1. low-cristobalite SiO2(101) (single-silanol coverage: 4.9 nm⁻²), band of the C-H stretch of CH3 bonded to N (one mode per cell) at the reacting site after the step Hf-O-H* + Hf(NMe2)4 → Hf-O-Hf(NMe2)3* + HNMe2 (earlier: HfCl4 binds at O-H and loses Cl as HCl, then H2O replaces the grafted group's Cl with OH, releasing HCl (three times)), cell area 1.6 nm²: rev-vdW-DF2 (remark: such values missed their lab check in r2SCAN+rVV10; the product may have lower forms) band position (harmonic approximation) 2932 1/cm
2. otherwise clean Si0.25Ge0.75(001)-2×1, band of the Si-H stretch of SiH bonded to three Ge (one mode per cell) at the reacting site before the step H* + H* → H2(g) (at neighbouring atoms of two dimers in one row (Si-H and Si-H)), 2.5 nm² cell: r2SCAN+rVV10 band position (harmonic approximation) 2140 1/cm, Morse estimate of the anharmonic vibrational wave number 2058 1/cm, harmonic freq. (deuterated, H → D) 1539 1/cm
3. wurtzite ZnO (P63mc), Cu on Zn's site next to interstitial Li, charge 0, Cs symmetry, local vibrational mode: the highest of 7, mostly of atoms other than the defect's Li: r²SCAN (remark: its lab check passed, but had no case like this) harmonic wavenumber ν̃ 673 1/cm, harmonic LVM frequency (one oxygen close to the defect as ¹⁸O instead of ¹⁶O) 655 1/cm
4. Ru(0001) with no preadsorbed species, band of the twist of CH2 bonded to O and Ru (mixed with the rock of CH2 bonded to O and Ru; one mode per cell) at the reacting site after the step OMe* → H2C=O* + H* (earlier: OMe is adsorbed alone), cell area 1.0 nm²: rev-vdW-DF2 (remark: such values missed their lab check in r2SCAN+rVV10; the product may have lower forms) band position (harmonic approximation) 1132 1/cm
5. otherwise H-terminated Ge(001)-2×1, band of the scissor of BH2 bonded to two Ge (one mode per cell) at the reacting site after the step B2H6(g) → BH3* + BH3(g) (at the two atoms of one dimer (bare Ge and bare Ge)), cell area 2.6 nm²: rev-vdW-DF2 (remark: the product may have lower forms) band position (harmonic approximation) 1021 1/cm
6. H-passivated Si(100)-2×1 surface made up of H–Si–Si–H dimers, band of the C-H stretch of CH2 bonded to C and N (the highest in wavenumber of 4 such; one mode per cell) at the reacting site after the step Si-H* + Hf(NEt2)4 → Si-Hf(NEt2)3* + HNEt2, cell area 1.2 nm²: PBEsol (remark: the product may have lower forms) band position (harmonic approximation) 2977 1/cm
7. HfZrO4 (Pc), W on Hf's site next to interstitial H, polar orthorhombic phase, Hf and Zr in alternate (001) planes, charge +1, C1 symmetry, local vibrational mode: the highest of 3, mainly a stretch of O-H: PBEsol at r2SCAN's lattice harmonic wavenumber ν̃ 3357 1/cm
8. zinc blende aluminum arsenide (F-43m, #216), Te_As-H_i associate, charge 0, C3v symmetry, local vibrational mode: the highest of 2, mainly a stretch of Al-H: PBEsol at r2SCAN's lattice harmonic frequency calculated in the 64-atom host supercell with one k-point 1433 1/cm
9. zinc blende Si0.5Ge0.5, P_Ge-V_Si associate, an ordered alloy, charge +1, C3v symmetry, local vibrational mode: the only one, 2-fold degenerate: RPBE at r2SCAN's lattice harmonic frequency calculated in the 64-atom host supercell with one k-point 433 1/cm
10. Al(111) with no preadsorbed species, band of the bend of CH bonded to two C (the 6th highest in wavenumber of 6 such; 2 modes per cell) at the reacting site after the step RuCp2 → Ru(C5H5)* + C5H5*, cell area 1.1 nm²: PBEsol (remark: such values missed their lab check in r2SCAN+rVV10; the product may have lower forms) harmonic freq. (intensity-weighted avg.) 730 1/cm
11. a-InGaZnO4 with 6.9 surface OH sites per nm², band of the scissor of CH2 bonded to C and Zn (one mode per cell) at the reacting site after the step O-H* + ZnEt2 → O-ZnEt* + C2H6, cell area 1.2 nm²: r2SCAN+rVV10 (remark: such values missed their lab check in r2SCAN+rVV10; one small patch, and a learned potential made the glass; noisy force constants; the product may have lower forms) band position (harmonic approximation) 1445 1/cm
12. (0001) face of 4H-SiC with each surface silicon capped by a single OH group, band of the bend of OH bonded to Si (9 modes per cell) at the reacting site before the step O-H* + MoO2Cl2 → O-MoO2Cl* + HCl, cell area 1.0 nm²: rev-vdW-DF2 (remark: an idealized termination) harmonic freq. (intensity-weighted avg.) 1036 1/cm